RuIrCo2Zn12 (Fmm2) by r2SCAN => calculated density 9.515 g/cm³, average nearest-neighbor distance 2.555 Å, unit cell dimension a 8.395 Å, lattice constant b 10.43 Å, lattice parameter c 9.529 Å, average distance from Ir to its 12 nearest neighbors 2.657 Å
Cd<sub>2</sub>ZnSe<sub>3</sub>(11-20) (P3m1), 6.3-Å-thick slab by HSE06 => valence band maximum below the vacuum level 6.2 eV